Calculations on the reaction Cl* + Hf(NMe2)4 → NMe2* + HfCl(NMe2)3 (Hf(NMe2)4 = tetrakis(dimethylamido)hafnium) on Cl-terminated monoclinic HfO₂(1̄11) (2.3 terminal and 6.9 bridging Cl nm⁻²) (1.31 nm² surface unit cell, gas-phase pressure of 10 Pa) with transition-state theory on HSE06-D3(BJ)//r2SCAN+rVV10 (remark: r2SCAN+rVV10 missed its lab check on sticking probabilities; a lower path may exist; includes the strain of a crowded layer) yield an Arrhenius activation energy of the reaction from the adsorbed state at 250 °C of 1.61 eV, a log k (base 10, k in s⁻¹) for the surface reaction from the adsorbed state at 250 °C of -5.8, a log10(k_rev/s⁻¹) at 250 °C of -4.4 and a decadic logarithm of the reaction probability per incident molecule at 250 °C of -17.3.